Simulation summary

Compound; Symmetry; Case; Functional; Remark; Result
Re₃HSe₄; No. 63; -; r²SCAN+rVV10; -; K0 54 GPa
titanium tin oxide (TiSnO₂); No. 36; -; r²SCAN+U+rVV10; the magnetic order is undecided; "maximum on-site magnetic moment 0.26 Bohr magnetons; net magnetization 0.01 T; absolute DOS spin polarization at EF 10 %; energy gain of the FM state over the most stable alternative spin configuration 0.0 meV per magnetic atom"
Ca4Y4Mn2Fe3Zr3O24; Cc; (010) surface; DFT (r2SCAN); -; ionisation energy 4.89 eV
MoCr₂Mn₂ intermetallic; No. 139; (100) surface plane; r²SCAN+rVV10; -; surface energy γ 2.39 J m-2
niobium tungsten cobalt boride (Nb₂WCoB₃); No. 63; (023) surface plane; DFT (r2SCAN); -; surface energy γ 3.52 J m-2
InRhVO6; P21; -; DFT (r2SCAN); -; "crystal density 5.53 g/cm³; decomposition energy ΔEd (compound minus competing phases) 113 meV per atom; crystal binding energy relative to isolated atoms 5.01 eV per atom"
MgZnSi₂As₄; No. 82; -; hybrid DFT (HSE06); -; mean atomic volume 22.6 A^3/atom
Ca3LaMnBi5; P21/m; -; DFT (r2SCAN); -; "crystal density 7.07 g/cm³; decomposition energy ΔEd (compound minus competing phases) 30 meV per atom; crystal binding energy relative to isolated atoms 3.30 eV per atom"